First-principles data

1. BiInKCs in #160: DFT-r2SCAN volume 44.4 Å³ per atom
2. Mn4Pt3 in #146: DFT-HSE06 (remark: not the ground state) volume 16.1 Å³ per atom